Computed values

Task: estimate the r²SCAN result for CaPdAgIn [F4̄3m, no. 216].
Answer: average Ca Bader charge 1.36 e, average Pd Bader charge -0.92 e, average Ag Bader charge -0.55 e and average In Bader charge 0.12 e

Task: estimate the r2SCAN+rVV10 result for Ba3Au4Sb4 [Immm].
Answer: average Ba Bader charge 1.36 e, average Au Bader charge -0.80 e and average Sb Bader charge -0.22 e